Simulation summary

Crystal, Space group, System, Method, Remark, Result
GaAl₂As₂Sb, No. 119, at 6 GPa, PBEsol, without LO-TO splitting, highest Γ-point phonon frequency 395 cm⁻¹
In5AlP4As2, P3m1, +1.6% biaxial strain in the (0001) plane, GFN1-xTB (tight binding), -, lowest Γ-point phonon frequency excluding acoustic modes (imaginary reported as negative) 24.18 cm⁻¹